First-principles data

r2SCAN run on Mg3TaIr4 (space group P4/mmm) (remark: 63% if the elements aren't told apart) finished: surface area fraction of the dominant form on the equilibrium crystal shape = 39 %
r2SCAN run on intermetallic Sc2In (space group P63/mmc, No. 194) finished: volume = 23.0 Å³ per atom